With DFT (r2SCAN), we obtain for ThTeS (Pnma) a ρ of 8.13 g/cm3, a formation energy with respect to competing phases of -86 meV/atom and a cohesion energy of 5.66 eV/atom.
Calculations on GdAg16Hg7GaGe7Te16Se16 (P2) with r²SCAN+rVV10 (remark: the magnetic order is undecided) yield a largest site-resolved magnetic moment of 7.02 μ_B, a saturation magnetization of 0.04 T and a min(E_non-FM) − EFM of 0.0 meV per magnetic atom.
Calculations on La6Cu5Sb9 (I-4, No. 82) (spin polarization neglected) with DFT (r2SCAN) yield a ρ of 7.29 g/cm3, a cohesion energy of 4.12 eV/atom and a Fermi-level density of states of 0.449 per eV per atom.
Calculations on the (100) surface plane of Li10Ca4CdSi5S20 (I222, No. 23) with HSE06, as a correction to r²SCAN+rVV10 (remark: a learned potential puts a cut that couldn't be used 0.23 J/m² lower; the crystal distorts in a learned potential) yield a HSE06 ionisation potential (IP) for the lowest-energy facet of 7.19 eV and a depth of the HSE06 conduction band minimum below the vacuum level of 4.56 eV.
With r²SCAN+rVV10, we obtain for Bi12Hf9Te16 (P-3, No. 147) a ρ of 8.47 g/cm3, a formation energy with respect to competing phases of 35 meV/atom, a cohesion energy of 4.15 eV/atom and a Fermi-level density of states of 0.25 per eV per atom.
Calculations on Ta2Te3O14 (P2_1/c, No. 14) with DFT (r2SCAN) yield a ρ of 7.23 g/cm3, a formation energy with respect to competing phases of 3 meV/atom and a cohesion energy of 5.01 eV/atom.
With DFT (r2SCAN), we obtain for Ce2HfO5 (Pnma, No. 62) (remark: the magnetic order is undecided) a net magnetization of 0.25 μB per atom.
Calculations on SrCaS2 (R-3m, No. 166) with r²SCAN+rVV10 yield a bulk elastic modulus of 58 GPa.
With hybrid DFT (HSE06), we obtain for Ba5Sc2Hf2O11F2 (I4/mmm, No. 139) a theoretical smallest direct band-gap energy Eg,dir of 5.45 eV.
Calculations on La3Ga2CrO9 (C2, No. 5) with DFT (r2SCAN) yield a largest site-resolved magnetic moment of 2.35 μ_B, a saturation magnetization of 0.00 T and a min(E_non-FM) − EFM of -28 meV per magnetic atom.
In the lab, FeBO3 (R-3c) shows a shear modulus of 115.1 GPa (trigonal, 298 K, Hill average of single-crystal stiffnesses, Brillouin scattering). Calculations on calcite-type FeBO3 (R-3c) with r²SCAN+U yield a shear modulus G of 104 GPa and a Young modulus of 264 GPa.
With DFT (r2SCAN), we obtain for the (4-3-11) surface plane of Y3Ni3Ir (R-3, No. 148) (spin polarization neglected) a surface energy σ of 1.30 J/m^2.